Simulation summary

* Ti diffusion along the Σ13 (431)[-111] symmetric tilt grain boundary in bcc Mo: RPBE (remark: the same calculation in r2SCAN missed its lab check) E<sub>m</sub> of the Ti–vacancy complex on Mo sites, ∥ [-111] 1.39 eV, E<sub>m</sub> of the Ti–vacancy complex on Mo sites, ∥ [2-57] 1.45 eV, Ti interstitial(cy) migration barrier along [-111] 1.07 eV, Ti interstitial(cy) migration barrier along [2-57] 1.18 eV